Simulation summary

Formula; Symmetry; System; Functional; Result
Ba6MoWO12; R-3, no. 148; -1% isotropic strain within the (10-10) plane; HSE; "c 11.92 angstrom; density 5.934 g/cm3; nearest-neighbor distance averaged over all atoms 2.136 angstrom; minimum first-shell distance around Ba 2.609 angstrom; d_max from Ba to its first coordination shell 2.752 angstrom; out-of-plane strain normal to (10-10) 1.031 %"
HfNi2Si2; I4/mmm; +1.5% uniaxial strain along [100]; r²SCAN; "c 9.546 angstrom; density 8.733 g/cm3; nearest-neighbor distance averaged over all atoms 2.372 angstrom; minimum first-shell distance around Hf 2.886 angstrom; d_max from Hf to its first coordination shell 3.060 angstrom; mean transverse strain ε_trans -0.452 %"